amorphous SiO2 with 2.1 OSiMe3 and 2.1 OH per nm², C atom (in C4H8O; bonded to 3 H and C) of reacted butanal (turned into C5H11O (with CH3 from the slab, on Si)), coverage 0.69 per nm² | r2SCAN ΔSCF on r2SCAN+rVV10 geometries (remark: not checked against measurements; one small patch, and a learned potential made the glass; the surface is metastable, as it has a lower form; other products may be lower) | core-level C 1s binding-energy shift (relative to C bonded to 3 H and C in gaseous butanal) -1.29 eV | initial-state part of the C 1s shift (relative to C bonded to 3 H and C in gaseous butanal) -0.49 eV | final-state (screening) part of the C 1s shift (relative to C bonded to 3 H and C in gaseous butanal) -0.80 eV